Computed values

Within RPBE-D3(0) on r²SCAN+rVV10 geometries, one argon atom on suspended graphene containing a single carbon vacancy (at the physisorption minimum) is found to have a net magnetic moment of 1.96 μ_B.
Within harmonic transition-state theory on r²SCAN+rVV10//rev-vdW-DF2, the decomposition of surface-bound IrCl₃ to surface-bound IrCl₂ and chlorine adatom on Ir(111) (remark: the same calculation in rev-vdW-DF2 missed its lab check on barriers; it probably has a faster way to split) is found to have a log10(kf/s⁻¹) at 200 °C of 9.3, a log10(kf/s⁻¹) at 300 °C of 9.9, a log10(kf/s⁻¹) at 400 °C of 10.4 and a log10 of the reaction probability per incident gas molecule at 300 °C of 0.0.
Sb_Al in corundum (Al₂O₃) (total spin moment of 1 μB in the -1 charge state and 0 μB in the -2 charge state) was studied in HISS (remark: this method missed its lab check), where its (-1/-2) double acceptor level above the valence band equals 7.61 eV and its (-1/-2) double acceptor level below the conduction band equals 1.83 eV.
F on O's site next to Mg on In's site in bixbyite In2O3 [Ia-3] (in its lowest form at each charge) was studied in HSEsol (remark: not checked against measurements), where its lowest principal elastic dipole moment at charge 0 (positive sign: defect expands the lattice) equals -4.4 eV, its second-largest principal component of the elastic dipole tensor for charge state 0 (positive if the defect expands the lattice) equals -3.6 eV and its maximum eigenvalue of the elastic dipole tensor Pij for q = 0 (positive = expansive) equals -2.9 eV.
F on O's site in α-Ga2O3 [R-3c] (charge +1, no free-carrier scattering, 1e20 defects/cm³, 300 K, relaxation-time approximation) was studied in r²SCAN + T-matrix and Boltzmann transport (remark: this method missed its lab check on dopants that give free carriers; the defect's scattering is probably a little low), where its frequency up to which the spectral thermal conductivity integrates to 50% of κ_lat equals 2.6 THz and its phonon mean free path at 50% cumulative thermal conductivity equals 68 nm.
Within RPBE, a single Co atom adsorbed on Pd(100) (remark: the same calculation in r2SCAN+rVV10 missed its lab check on metal adatoms; the slab's magnetism may be an artefact) is found to have an energy change on adsorbing an isolated atom on the surface (negative if bound) of -3.597 eV.
Within B3LYP-D4/C-PCM, the first transition state in the aqueous cleavage of the Si-Si bond of Si(GeH3)2(OH)-SiH3 (a cluster model of SiGe) by F⁻ (3 further explicit waters, etchant at 1 mol/L, associative path; at this point: Si-F forms) is found to have a Si–Si_LG distance (LG: leaving group) of 2.351 angstrom, an imaginary frequency magnitude of 79 cm-1, a Si-F distance (forming bond) of 2.091 angstrom and an attack angle relative to the bond to the leaving group of 80 °.
Within harmonic transition-state theory on r²SCAN+rVV10//rev-vdW-DF2, the reaction Co(CH3C(O)CHC(CH2)O)(acac)2* → Co(acac)2* + CH3C(O)CHC(CH2)O* on Co/Si-terminated CoSi(100) (acac: acetylacetonate) (remark: the same calculation in rev-vdW-DF2 missed its lab check on barriers; the energy of spin polarization is rev-vdW-DF2's; may be too high, as its change with spin is borrowed; the barrier may be too low, as DFT didn't follow the whole path; the barrier may be far too high, as the path may not begin at the reactant's lowest pose; the slab's lower magnetic state isn't used) is found to have a log10(kf/s⁻¹) at 200 °C of 3.5, a log10(kf/s⁻¹) at 300 °C of 5.4, a log10(kf/s⁻¹) at 400 °C of 6.8 and a log10 of the reverse rate coefficient in s⁻¹ per surface site at 300 °C, for unit coverages of the reacting species of 1.1.
vanadium on Mo's site beside a vacancy of Se in free-standing monolayer 2H-MoSe₂ was studied in HSE06 (remark: such sites, shapes and spins missed their lab check), where its spin magnetic moment per supercell, charge state -1 equals 0.0 μ_B, its V–Se bond length to the nearest neighbor (q = -1) equals 2.42 angstrom, its Bader partial charge on the V atom, cell charge -1 equals 1.24 e, its V–Se bond length to the nearest neighbor (q = -2) equals 2.43 angstrom and its Bader partial charge on the V atom, cell charge -2 equals 1.26 e.
Cd_Si in 4H-SiC [P6₃mc] (hexagonal Si site, spin moment 1 μB in charge state -1 and 0 μB in charge state -2) was studied in r2SCAN, where its ΔQ (-1/-2) equals 0.64 amu^½ Å and its maximum atomic displacement between charge states -1 and -2 equals 0.05 angstrom.
Within PBE0-D3(BJ)//ωB97X-D3(BJ), the gas-phase ion-pair formation e⁻ + AlCpCl → AlCp⁺ + Cl⁻ + e⁻ (remark: not checked against measurements) is found to have a thermochemical threshold Eth(0 K) of 6.83 eV.
Within HSE06 + Boltzmann transport with a constant mean free path, rhombohedral Ni₃AuSi₆ [R3̄m] (structure optimized with r2SCAN) (remark: the same calculation in r2SCAN missed its lab check; so anisotropic that a polycrystal's value can lie far from the mean) is found to have an initial slope dρ_H/dB of the ordinary Hall resistivity for B ∥ a at 295 K (negative if electron-like) of 1.81 ×10⁻¹⁰ m³/C, a 295 K low-field ordinary Hall coefficient (B along c, electrons negative, holes positive) of 2.28 ×10⁻¹⁰ m³/C and a 295 K ordinary Hall coeff. (low field, avg. over directions, − for electrons, + for holes) of 1.97 ×10⁻¹⁰ m³/C.
The etch step CHF3(g) → CHF2 (on 1 Si) + F (on 1 Si) (CHF3 breaking its C-F bond) on adsorbate-free Si(100)-p(2×2), buckled dimers (periodic surface cell, 1.18 nm² in area) was studied in transition-state theory on rev-vdW-DF2//r²SCAN+rVV10 (remark: not checked against measurements), where its log10 of the reaction rate per free site (s⁻¹) from the gas at 1 Torr and 25 °C equals -4.0, its log10 of the reaction rate per free site (s⁻¹) from the gas at 1 Torr and 250 °C equals -1.5, its log10 of the reaction rate per free site (s⁻¹) from the gas at 1 Torr and 600 °C equals 0.1, its log10(k/s⁻¹) from the adsorbed state at 25 °C equals 3.0 and its log10(k/s⁻¹) from the adsorbed state at 250 °C equals 6.7.
Within B3LYP-D4/C-PCM, the third transition state in the aqueous cleavage of the Si-O bond of Si(OSiH3)F2-OSiH3 (a cluster model of SiO2) by H2F3⁻ (3 further explicit waters, etchant at 1 mol/L, associative path; at this point: H transfer) is found to have a d(Si–O) for the bond to the leaving group of 1.845 angstrom and an imaginary frequency magnitude of 467 cm-1.
CH₃C(CH₃)NC(CH₃)O* on Cu(111) was studied in optB88-vdW//rev-vdW-DF2 (remark: the same calculation in rev-vdW-DF2 missed its lab check on binding energies), where its harmonic-oscillator adsorption free energy at 10 Pa, 200 °C equals 0.64 eV, its harmonic-oscillator adsorption free energy at 10 Pa, 300 °C equals 0.96 eV and its harmonic-oscillator adsorption free energy at 10 Pa, 400 °C equals 1.27 eV.
Within r²SCAN + transition-state theory with a kT/h prefactor, an N atom with a dangling bond and two back bonds to Si near the boundary between nitridated SiO₂ and the (001) Si substrate (1.9 Å into the amorphous SiO2 from interface 2, total charge -1, reaction: N-H + H in a bond of the channel → bare N + H2) (remark: one path at one site in one model; the bonds that change differ from those named; not checked against measurements) is found to have a base-10 logarithm of the zero-point-corrected forward rate in s⁻¹ at 125 °C of 0.0 and a base-10 logarithm of the zero-point-corrected forward rate in s⁻¹ at 400 °C of 5.5.
Within r²SCAN+rVV10, a 3-layer stack of H-MoTe2 in AbA BcB AbA stacking (stacking written from the bottom layer up, anion sites capitalized, field-effect doping with two symmetric gates, 300 K electronic temperature, no relaxation upon doping, top vacuum referenced to bottom vacuum, both extrapolated to the midpoint between the two surface atomic planes) (remark: this method missed its lab check) is found to have a potential step at an n-type carrier density of 3×10¹³ cm⁻² of 0.0 mV.
Within PBEsol, yttrium-doped wurtzite GaN (16.7% of cation sites) ((0001) film, εxx = εyy = +2%, single SQS cell (Ga₄₀Y₈N₄₈)) (remark: not checked against measurements) is found to have a squared thickness-mode coupling factor k_t² of 9.4 %.
Within r2SCAN, a Zn atom (bonded to 4 O; 3.39 Å from the defect) at interstitial H (charge +1; as a hydroxyl; nearest metals Zn at 2.4 Å, Zn at 2.4 Å, Ga at 2.7 Å, In at 2.9 Å and Zn at 3.4 Å) in amorphous InGaZnO4 of low density (4.75 g/cm³) (remark: not checked against measurements; a learned potential made the glass; without the cell's charged background, about 0.2 eV higher per unit of positive charge; with the core hole its sign may differ) is found to have an initial-state Zn 1s binding energy relative to the average for zinc in the defect-free film of 0.51 eV and an initial-state Zn 1s core-level binding energy shift relative to the same atom in the defect-free structure of 0.07 eV.
Within RPBE on rescaled PBEsol geometries, the B step (close-packed, with a triangular microfacet) on the (111) surface of CoSi₂ (CaF₂ structure, non-reconstructed, from vicinal (110) with monolayer steps separated by 4.3 Å terraces, complete Si–Co–Si sandwich on top, step-edge termination with the third lowest PBEsol energy midway between the Si-rich and Co-rich limits, fewest neighbors on Co (4), 1 fewer Si per edge repeat than bulk and terraces account for) (remark: such dipoles came out smaller than the few measured ones) is found to have a step dipole moment per repeat unit (positive when it reduces the work function) of 0.386 D.
Within optB88-vdW//rev-vdW-DF2, Pt(111) with an adlayer of O atoms (slab area 1.29 × 10⁻¹⁴ cm² per cell) (remark: lies above a mixture of thinner and denser layers in rev-vdW-DF2) is found to have an average formation energy per adsorbed species at 12.4 per square nanometre, relative to O₂ in the gas phase of -0.50 eV and an average formation energy per adsorbed species at 13.2 per square nanometre, relative to O₂ in the gas phase of -0.42 eV.
NiAs-type RhBi [P63/mmc] (r2SCAN structure) was studied in r²SCAN + spin-orbit coupling (remark: the lattice has imaginary phonons at 295 K in one or more functionals), where its a-axis ρ₀λ figure of merit in the constant-mean-free-path approximation equals 9.08 ×10⁻¹⁶ Ω m², its ρλ along the c axis at constant λ equals 12.6 ×10⁻¹⁶ Ω m² and its resistivity scaling figure of merit ρλ (constant-λ approximation, from orientation-averaged σ) equals 10.0 ×10⁻¹⁶ Ω m².
an unsupported (010) nanosheet comprising 8 cationic layers of m-ZrO₂ (P21/c) (nothing adsorbed on either face) was studied in r²SCAN on r²SCAN+rVV10 geometries (remark: not checked against measurements), where its E_surf (mean of both faces) equals 1.41 J/m², its relative energy with the bulk monoclinic (P21/c) phase set to zero equals 294.4 meV per cation and its abs(E_vac(top face) − E_vac(bottom face)) equals 0.00 eV.
the Pt adatom on Al-terminated fluorite PtAl2(111) (bulk-truncated surface, most stable termination) was studied in RPBE (remark: not checked against measurements; a lower form of the defect may exist), where its effective formation energy E_f,eff at T = 300 °C, referenced to the stoichiometric bulk equals 1.08 eV.